formula & symmetry & system & functional & remark & result \\
\hline
OH/NH-terminated β-Si$_3$N$_4$(0001) (6.0 and 6.0 nm⁻², respectively) & - & ordered monolayer of the silanetriol C6H3F5O3Si (O-H* + R-Si(OH)3 → O-Si(OH)2R* + H2O, R = pentafluorophenyl), molecular coverage 2 nm⁻², 1 per periodic cell & rev-vdW-DF2 & this kind of calculation missed its lab check; the silanes aren't cross-linked & monolayer height, measured from the uncoated surface's highest atom to the molecules' highest atom with H omitted 4.6 Å \\
initially bare Rh(111), after adsorbing 16.1 Br per nm² & - & 0.75 nm² cell & r²SCAN+rVV10 & a rebuilt layer, which a real surface needn't reach; from a provisional projection; r2SCAN+rVV10's magnetism here may be an artefact & mean ICOHP of the intact Rh–Rh back bonds before modification, for surface Rh bonded to 1 Br of the added atoms -1.27 eV; back-bond strength as mean ICOHP after modification, intact Rh–Rh bonds of surface Rh bonded to 1 added Br -1.26 eV \\
wurtzite GaN & P63mc & interstitial Rh, charge +1, spin 1, about C3v symmetry, nucleus: N with 4 Ga at 1.94 to 2.05 Å and 1 Rh at 2.42 Å, 2.42 Å from the atom with the most spin, mean of 3 alike & PBEsol on HSE06 geometries & - & isotropic ¹⁴N hfcc 19.9 MHz; ¹⁴N anisotropic hyperfine constant b (A∥ = a + 2b) 2.46 MHz; ¹⁴N nuclear quadrupole coupling constant -0.59 MHz; Voronoi spin population of the atom 0.102 electrons \\
bare Ta(110) following oxygen adsorption, 13.0 × 10¹⁴ cm⁻² O added & - & in-plane supercell area: 0.92 nm2 & r²SCAN+rVV10 & - & average Bader charge on added O atoms coordinated to 3 Ta -1.22 e; mean O-Ta bond length for added O bonded to 3 Ta 2.030 Å \\
monoclinic HfO2 & P21/c & Lu on Hf's site next to a vacancy of O, on the O site with 3 Hf neighbours at a mean 2.08 Å, net spin 1 μB at charge 0 and 0 μB at charge -1 & DD-r²SCAN & such barriers missed their lab check, and real ones can be far lower & classical barrier for electron capture at charge state 0 (configuration-coordinate diagram) 0.10 eV; Marcus barrier for conduction-band electron capture by the 0 charge state 0.08 eV \\
a-GaZnO (Ga:Zn = 1:2) & - & Zn atom (bonded to 5 O; 4.00 Å from the defect) at interstitial H (charge -1; as H on metal; nearest metals Zn at 1.6 Å, Zn at 1.6 Å, Ga at 3.0 Å, Zn at 3.5 Å and Zn at 3.6 Å) & r²SCAN & not checked against measurements; a learned potential made the glass; usually not the lowest form at this charge; includes a lasting rearrangement of the glass; without the cell's charged background, about 0.2 eV higher per unit of positive charge; with the core hole its sign may differ & initial-state contribution to the Zn 1s binding energy shift from the average over Zn atoms in the defect-free film -0.41 eV; initial-state Zn 1s core-level shift (CLS) from the same atom's binding energy in the pristine structure 0.06 eV \\
MoN & Pnma & Y on Mo's site & r²SCAN & not checked against measurements; the perfect host can distort, which makes this less sure & dissolution energy of Y with elemental bulk Y and Mo as reference states -0.86 eV \\
gaseous TaF3(NH2) & - & name: amidotrifluorotantalum & binary-encounter-Bethe (BEB) theory on G0W0 levels//ωB97X-D3(BJ) & not checked against measurements & k$_{iz}$ (Maxwellian, T$_e$ = 2 eV) 2.8e-16 m³/s; k$_{iz}$ (Maxwellian, T$_e$ = 3 eV) 1.8e-15 m³/s; k$_{iz}$ (Maxwellian, T$_e$ = 5 eV) 1.1e-14 m³/s; k$_{iz}$ (Maxwellian, T$_e$ = 10 eV) 6.2e-14 m³/s \\
zirconium disilicide & Cmcm, no. 63 & interstitial Ga atom & RPBE on r²SCAN geometries & not checked against measurements; it pushes an atom of Si off its site & dissolution energy of Ga, referenced to bulk Ga 2.85 eV \\
CoFe & Pm-3m & in tension along [111], other stresses relaxed & RPBE & the same calculation in PBEsol missed its lab check; in PBEsol an instability sets in before the peak & theoretical tensile strength, taken at the first true-stress peak 25.4 GPa \\
OH-terminated α-cristobalite SiO$_2$(101) with 4.9 OH nm⁻² as single silanols & - & reaction O-SiH3* + Me2NNH2 → O-SiH2(NHNMe2)* + H2 (co-reactant's ligand exchange; following O-H* + SiH3(NiPr2) → O-SiH3* + HNiPr2; the grafted Si is bonded to one O of the surface), computational cell spanning 1.63 nm^2 & transition-state theory on HSE06-D3(BJ)//r²SCAN+rVV10 & r2SCAN+rVV10 missed its lab check on barriers & decadic logarithm of the rate of passage over the barrier (s⁻¹ per empty site) starting from gas at 1 Torr and 100 °C -8.1; decadic logarithm of the rate of passage over the barrier (s⁻¹ per empty site) starting from gas at 1 Torr and 200 °C -6.6; decadic logarithm of the rate of passage over the barrier (s⁻¹ per empty site) starting from gas at 1 Torr and 300 °C -5.6; decadic logarithm of the rate of passage over the barrier (s⁻¹ per empty site) starting from gas at 1 Torr and 400 °C -4.9; lg(k/s⁻¹) for passage over the barrier from the adsorbed state at 100 °C -7.3; lg(k/s⁻¹) for passage over the barrier from the adsorbed state at 200 °C -3.4 \\
polar Pca2₁ Hf$_{0.5}$Zr$_{0.5}$O$_2$ containing Al on 6.25% of cation sites together with compensating O-site vacancies on 1.56% of O sites & - & film orientation (001), biaxial strain +1%, one Hf$_{15}$Zr$_{15}$Al$_2$O$_{63}$ SQS, switching path: uniform, via Pbcm, oxygen through the cation planes & r²SCAN+rVV10 & this method missed its lab check; real films switch at far lower fields & theoretical intrinsic coercivity from the steepest slope of the polarization-reversal path, forward 18.2 MV/cm; ideal coercive field from the steepest point of the switching energy profile, backward 15.2 MV/cm \\
wurtzite GaN alloyed with Gd at 33.3% of the cation sites & - & ε = -3% (biaxial), (0001) film, Ga$_{32}$Gd$_{16}$N$_{48}$ SQS supercell, collective wurtzite-to-wurtzite inversion via the layered-hexagonal geometry & DFT-LDA & - & spontaneous polarisation along c, taken as half the switched charge 124.8 μC cm⁻² \\
CH4 adsorbed on Al/Co-terminated CoAl(110) precovered with 7.7 CH3 per nm² & - & 0.91 nm² cell & rev-vdW-DF2 & this method missed its lab check on clean surfaces & adsorption energy ΔE$_{ads}$ (exothermic negative) -0.14 eV; coverage-induced change in adsorption energy from the clean surface (positive if weaker) -0.03 eV \\
Mo(C$_6$H$_6$)(CO)$_2$···H$_2$O precursor complex on the gas-phase oxidative-addition pathway to MoH(C$_6$H$_6$)(OH)(CO)$_2$ & - & singlet state & PBE0-D3(BJ)//ωB97X-D3(BJ) & not checked against measurements & relative enthalpy at 298 K (vs. separated reactants) -74.9 kJ mol⁻¹ \\
surface-fluorinated α-Al$_2$O$_3$(0001), 15.3 F nm⁻² & - & ligand transfer F* + Al(CH3)3 → CH3* + AlF(CH3)2, which hands CH3 to a top Al atom (originally bonded to 3 O and 3 F; already with 1 CH3 in place of as many F), in-plane supercell area: 1.37 nm2 & r²SCAN+rVV10 & - & ΔZPE of adsorption before reaction 0.02 eV \\
clean Co(0001) surface & - & surface Co atom (bonded to 9 Co, and to I of the adsorbate; level with the adsorbate-free surface's top heavy atom; one of 7 alike) beside intact adsorbed HfI4, coverage = 1.19/nm2 & r²SCAN+rVV10 & - & shortest Co-Co bond distance 2.40 Å; length of the longest cobalt–cobalt bond 2.49 Å; Co–I bond length to the adsorbate 2.86 Å \\
a-GaZnO (Ga:Zn = 1:5) & - & Zn atom (bonded to 4 O at 1.94 to 2.07 Å) (the lower in coupling of 2 such), quenched structure 4, no defects & r²SCAN with semicore states & such values missed their lab check; a learned potential made the glass & ⁶⁷Zn NMR quadrupolar coupling parameter C_Q 13.0 MHz \\
a-InGaO (In:Ga = 1:2) & - & O atom (bonded to 3 Ga; 2.88 Å from the defect) at interstitial H (charge -1; as a hydroxyl; nearest metals Ga at 2.3 Å, Ga at 2.4 Å, Ga at 2.6 Å, Ga at 3.0 Å and In at 3.3 Å) & LAK on r²SCAN geometries & such values missed their lab check; a learned potential made the glass; metals trap two of the electrons, and in HSE06 such forms are almost never as stable as charge +1 & ¹⁷O quadrupolar coupling constant C_Q 4.94 MHz \\
isolated Mo adatom on graphene under 1.5% biaxial tensile strain & - & - & r²SCAN+rVV10 & this method missed its lab check on metal adatoms; functionals disagree on its spin & adatom binding energy relative to the free atom (negative = bound) -0.346 eV \\
amorphous In-Ga-Zn oxide (In:Ga:Zn = 3:2:1) & - & O atom (of a hydroxyl; neighbours Ga at 2.04 Å (which has 5 O), In at 2.22 Å (6 O), In at 2.41 Å (6 O); H at 0.972 Å; 0.97 Å from the defect) at interstitial H (charge +1; as a hydroxyl; nearest metals Ga at 2.5 Å, In at 2.6 Å, In at 2.8 Å, In at 3.1 Å and In at 3.3 Å), 1 eV broadening, energy scale calibrated to ZnO's measured peak & r²SCAN with half a core hole & not checked against measurements; a learned potential made the glass & O K-edge σ$_{abs}$ at peak 1 of 3 1.22 Mb; O K-edge XAS peak cross-section (peak 2 of 3) 1.14 Mb; σ$_{abs}$ at the 3rd of 3 O K-edge peaks 0.95 Mb \\
a-InZnO (In:Zn = 5:1) & - & O atom (bonded to 4 In; 3.02 Å from the defect) at an O vacancy holding one H (charge +1; as H on metal; the missing O was bonded to 4 In; nearest metals In at 2.1 Å, In at 2.2 Å, In at 2.2 Å, In at 2.4 Å and In at 3.8 Å) & HSE06 on r²SCAN geometries & such values missed their lab check; a learned potential made the glass; includes a lasting rearrangement of the glass & ¹⁷O quadrupolar coupling constant C_Q 2.38 MHz \\
a-In–Ga–Zn–O with cation ratio In:Ga:Zn = 5:1:6 & - & Ga atom (with a share of the trapped electrons; neighbours O at 1.84, 1.86 and 1.94 Å; nearest metal Zn at 2.65 Å; 1.41 Å from the defect) at an O vacancy (charge 0; the missing O was bonded to 1 In, 1 Ga and 2 Zn; nearest metals Ga at 1.4 Å, Zn at 1.6 Å, Zn at 1.7 Å, In at 2.7 Å and Zn at 3.3 Å) & LAK ΔSCF on r²SCAN geometries & not checked against measurements; a learned potential made the glass & ΔBE(Ga 2p) relative to the Ga mean in the defect-free film 0.02 eV \\
isolated Ru adatom on a 1T-PtS$_2$ monolayer & - & - & GGA-PBEsol & the same calculation in r2SCAN+rVV10 missed its lab check on barriers; the adatom is metastable, as it's lower once it enters or rearranges the surface; it may sink or react before it hops; assumes that the spin changes freely along the path; functionals disagree on its spin & surface migration energy by the hopping mechanism, easiest direction 0.794 eV \\
aqueous oxidation of the Si-H bond of SiH(NH2)2-H (a cluster model of hydrogen-rich nitride or polysilazane) by peracetic acid & - & multistep oxidation in 1 M etchant with 3 extra explicit solvent waters & LC-ωPBE-D3(BJ)/SMD//B3LYP-D4 & this method missed its lab check; the change with temperature is unreliable; probably overstates the barrier, as another protonated group would leave first & log10(k$_{Eyring}$/s⁻¹) per bond at 80 °C with 1 mol/L etchant 1.6 \\
otherwise hydrogen-covered silicon (110) face & - & band of the bend of SiH bonded to three Si (mixed with the bend of SiH bonded to Ge and two Si; 4 modes per cell) beside the reacting site before the step SiH2Cl2(g) → SiH2Cl* + Cl* (at two bonded surface atoms (bare Si and bare Ge)), slab model with a cell area of 1.3 nm² & GGA-PBEsol & not checked against measurements & IR intensity per cell with the field normal to the surface 2.3 km/mol \\
pseudomorphic Al0.25Ga0.75N on GaN(0001) & - & N atom (bonded to 4 Ga at 1.93 to 1.97 Å; 3.2 Å from the defect's centre; 4.2 Å into the GaN from the interface at the Ga face (0001) of GaN) at an N vacancy (charge +1; 4.2 Å into the GaN from the interface at the Ga face (0001) of GaN) in a stack & r²SCAN ΔSCF on HSE06 geometries & atoms' shifts narrowly missed their lab check; one small model of the interface; the alloy is an ordered stand-in & ΔBE (N 1s, same atom, with defect minus without) 0.38 eV \\
polar orthorhombic (Pca21) Hf0.5Zr0.5O2 with Al on 6.25% of the cation sites and Ta on 6.25% of the cation sites & - & (001) film at 0% biaxial strain, one quasi-random Hf14Zr14Al2Ta2O64 cell, uniform polarization reversal through the tetragonal structure & GGA-PBEsol & not checked against measurements; the tetragonal structure is distorted & transition-state energy for polarization switching, relative to the initial polar state 41.2 meV per formula unit; reaction energy of polarization switching, E$_{final}$ − E$_{initial}$, without dopant rearrangement 2.9 meV per formula unit; spontaneous polarisation along c, taken as half the switched charge 49.2 μC cm⁻² \\
surface reaction CH$_3$CH(CH$_3$)OH* → CH$_3$C(CH$_3$)OH* + H* over Mo(110) in the presence of 2.3 adsorbed acac groups per nm² & - & 1.75 nm² cell, acac: acetylacetonate & harmonic transition-state theory on rev-vdW-DF2 & this method missed its lab check on clean surfaces' barriers; the layer has a lower arrangement that the search missed; the barrier may be too high, as the path starts above the reactants' lowest state; may be too fast, as any rise to the separated fragments isn't counted & log10 of the forward rate constant in s⁻¹ at 200 °C 2.0; log10 of the forward rate constant in s⁻¹ at 300 °C 4.0; log10 of the forward rate constant in s⁻¹ at 400 °C 5.4; log10 of the reactive sticking coefficient at 300 °C, neglecting site blocking by the layer -8.5 \\
cadmium selenide(111) & F-43m, no. 216 & 21.2 Å thick slab with Cd- and Se-terminated faces, cleaved between planes 2.65 Å apart, relaxed in a (1×1) surface cell & r²SCAN & may depend on the slab's thickness & vacuum work function (on the side cut with Cd outermost) 2.64 eV; vacuum work function (on the side cut with Se outermost) 6.86 eV \\
4H-silicon carbide & - & Cd replacing Si, 4H polytype, charge 0, spin 1, on the hexagonal site of Si, about Cs symmetry, nucleus: Cd with 4 C at 2.11 to 2.20 Å, part of the defect, 2.18 Å from the atom with the most spin & DD-PBE0 on HSE06 geometries & the isotropic part lacks core polarization & Fermi contact coupling constant of ¹¹¹Cd 263 MHz; ¹¹¹Cd dipolar hyperfine constant A$_{dip}$ (A∥ = A$_{iso}$ + 2A_dip) 40.2 MHz \\
clean rutile SnO$_2$ (110) surface & - & ordered monolayer of the carboxylic acid C7HF5O2 (R-COOH → RCOO* + H*, R = pentafluorophenyl, H* on a surface anion), molecular coverage 1.86 nm⁻², 2 per periodic cell & optB88-vdW on rev-vdW-DF2 geometries & not checked against measurements; sensitive to the slab's thickness & SAM formation energy per molecule vs the unfunctionalized surface and gas-phase precursor (negative if exothermic) -3.08 eV \\